formula, system, functional, Ti–Br separation for the bond created by the reaction [angstrom], bond order (Mayer) of the Ti–Br bond formed on going from reactants to products
TS for the homogeneous vapor-phase exchange of ligands that converts BBr3 and TiCl4 into BBr2Cl and TiBrCl3, "spin multiplicity 1, reaction step 1/2", ωB97X-D3(BJ), 2.84, 0.38